First-principles data

r²SCAN+rVV10 run on clean TiN(100), F atom (in F4W; bonded to W, and to Ti of the surface; one of 4 alike) of the adsorbed product of the step WF5* → WF4* + F* (earlier: WF6 dissociates at its bond to F), adsorbed at an areal density of 0.86/nm² (remark: the product may have lower forms) finished: F-W bond distance = 2.06 Å, F(adsorbate)-Ti(surface) bond distance = 2.06 Å, Δz above the uppermost heavy atom of the adsorbate-free surface = 2.0 Å